compound	case	functional	remark	result
amorphous In-Ga-Zn oxide (In:Ga:Zn = 4:2:3)	O atom (bonded to 3 In and 1 Zn; 3.31 Å from the defect) at interstitial H (charge +1; as a hydroxyl; nearest metals In at 2.6 Å, In at 2.7 Å, Zn at 2.9 Å, In at 3.2 Å and In at 3.3 Å)	HSE06 on r2SCAN geometries	such values missed their lab check; a learned potential made the glass	C_Q(¹⁷O) 2.49 MHz
non-crystalline In–Ga–Zn oxide with [In]:[Ga]:[Zn] = 1:1:4	O atom (bonded to 1 In and 3 Zn; 3.63 Å from the defect) at an O vacancy holding one H (charge -1; as H on metal; the missing O was bonded to 1 Ga and 2 Zn; nearest metals Ga at 1.9 Å, Zn at 2.0 Å, Zn at 2.5 Å, Zn at 3.5 Å and Zn at 3.6 Å)	DFT (r2SCAN)	such values missed their lab check; a learned potential made the glass; metals trap two of the electrons, and in HSE06 such forms are almost never as stable as charge +1; includes a lasting rearrangement of the glass	C_Q(¹⁷O) -3.44 MHz; asymmetry parameter of the nuclear quadrupole interaction 0.53